## HfTaOs2 intermetallic (space group Fm-3m, cubic), (111) surface plane
r²SCAN+rVV10 results
surface energy: 2.93 J/m2

## Na3PtAu2Sn3 intermetallic (space group P-62m, hexagonal), (20-21) surface plane
DFT (r2SCAN) results
surface energy: 0.61 J/m2

## rhombohedral KNbO3, (10-10) surface plane
DFT (r2SCAN) results
surface energy: 0.91 J/m2

## Mo2NiRu intermetallic (space group Pmmn, orthorhombic), (211) surface plane, no spin
DFT (r2SCAN) results
surface energy: 2.82 J/m2

## copper gold niobium selenide CuAu2NbSe4 (space group P-42m, tetragonal), (100) surface plane
r²SCAN+rVV10 results
surface energy: 0.49 J/m2

## beta-HfMo2O8 (space group C2/c, monoclinic), (11-1) surface plane
DFT (r2SCAN) results
surface energy: 0.62 J/m2

## MgGa2SiAs4 (space group I-42m), (001) surface
r²SCAN+rVV10 results
surface energy: 0.99 J/m2

## Mg2Ti3O8 (space group P4332), (110) surface
DFT (r2SCAN) results
surface energy: 0.94 J/m2